{"compound": "NaYGeCl6", "space_group": "P-31c", "method": "DFT-HSE06", "computed band gap [eV]": 5.2}
{"compound": "Ca3Mg2In9", "space_group": "Immm", "method": "DFT-r2SCAN", "computed band gap [eV]": 0.0}
{"compound": "RaCoPoO6", "space_group": "C2", "method": "DFT-HSE06", "computed band gap [eV]": 3.0}
{"compound": "Tl2PbHfSe4", "space_group": "C2/c", "method": "DFT-HSE06", "computed band gap [eV]": 1.0}
{"compound": "TiNbSi", "space_group": "P-62m", "method": "DFT-r2SCAN", "computed band gap [eV]": 0.0}
{"compound": "Ag2CuVTe4", "space_group": "P-42m", "method": "DFT-HSE06", "computed band gap [eV]": 1.1}
{"compound": "YFe4Si6", "space_group": "I-42m", "method": "DFT-r2SCAN", "computed band gap [eV]": 0.0}
{"compound": "EuRhGeH", "space_group": "P4/nmm", "method": "DFT-HSE06", "computed band gap [eV]": 0.0}
{"compound": "Y2H2TeSe", "space_group": "P-3m1", "method": "DFT-HSE06", "computed band gap [eV]": 2.4}
{"compound": "Na6Si2Se7", "space_group": "C2/c", "method": "DFT-HSE06", "computed band gap [eV]": 3.3}
{"compound": "CrAmCmHfO6", "space_group": "F-43m", "method": "DFT-HSE06", "computed band gap [eV]": 1.4}
{"compound": "Ba2InTeS5", "space_group": "Cmc21", "method": "r2SCAN+rVV10", "computed band gap [eV]": 0.0}
{"compound": "Ba3Ni4Ga2", "space_group": "C2/m", "method": "DFT-r2SCAN", "computed band gap [eV]": 0.0}
{"compound": "SrGe2Br6", "space_group": "P21/c", "method": "DFT-HSE06", "computed band gap [eV]": 3.6}
{"compound": "TlErIn2Br6", "space_group": "R3", "method": "DFT-HSE06", "remark": "4f levels left out", "computed band gap [eV]": 3.6}
{"compound": "LiAgCuBr4", "space_group": "Imma", "method": "r2SCAN+U+rVV10", "computed band gap [eV]": 0.0}